{"formula": "Ta4CuGa", "sg": "I422", "xc": "MACE-MPA-0 (machine-learned potential)", "lowest optical phonon at the zone centre (negative if imaginary) [cm⁻¹]": 57.74}
{"formula": "Ba2Bi2O2S3", "sg": "C2/m", "case": "-1.5% (100) biaxial strain", "xc": "hybrid DFT (HSE06)", "theoretical band gap [eV]": 2.32}
{"formula": "CsKH2I4", "sg": "I422", "xc": "hybrid DFT (HSE06)", "remark": "doubtful: two programs disagree under PBEsol; without LO-TO splitting", "top optical phonon [cm-1]": 682}
{"formula": "Mn2IrSn", "sg": "F-43m", "xc": "RPA@PBEsol", "remark": "not the ground state; doubtful: it includes the strain energy of another functional's geometry", "energy of formation [eV/atom]": -0.16}
{"formula": "Hf2TiNbN4", "sg": "P3m1", "xc": "DFT-PBEsol", "density of states within about 0.2 eV of the Fermi level [states/eV per atom]": 0.382, "shear modulus (Hill average) [GPa]": 163.1, "Young's modulus (Hill average) [GPa]": 412.5, "elastic constant C11 [GPa]": 548.5, "elastic constant C12 [GPa]": 162.5, "elastic constant C13 [GPa]": 154.8}
{"formula": "CuIn2PS2", "sg": "I-4m2", "xc": "LAK", "mean electron mass [m_e]": 0.12}
{"formula": "Na2Ga2SeTe3", "sg": "C2", "xc": "DFT (r2SCAN)", "remark": "without LO-TO splitting", "top optical phonon [cm-1]": 233}
{"formula": "CaCu", "sg": "Cmcm", "case": "on the lattice of SrCu", "xc": "WC", "theoretical band gap [eV]": 0.00}